We ran harmonic transition-state theory on optB88-vdW//rev-vdW-DF2 on the reaction Al(acac)(CH3)* → Al(CH3)* + acac* on Mo(110) (acac: acetylacetonate) (remark: the same calculation in rev-vdW-DF2 missed its lab check on barriers; DFT didn't follow the whole path) and found that its log10 of the forward rate constant in s⁻¹ at 200 °C is 6.6, its log10 of the forward rate constant in s⁻¹ at 300 °C is 7.8, its log10 of the forward rate constant in s⁻¹ at 400 °C is 8.6 and its log10 of the reverse rate coefficient in s⁻¹ per surface site at 300 °C, for unit coverages of the reacting species is 9.3.
We ran harmonic transition-state theory on RPBE//rev-vdW-DF2 on RuO₃(OH)* → RuO₃* + OH* on Ru(101̄1) (remark: a bond is so stretched that an adsorbate may be little more than its pieces) and found that its log10 of the forward rate constant in s⁻¹ at 200 °C is 9.7, its log10 of the forward rate constant in s⁻¹ at 300 °C is 10.4 and its log10 of the forward rate constant in s⁻¹ at 400 °C is 10.9.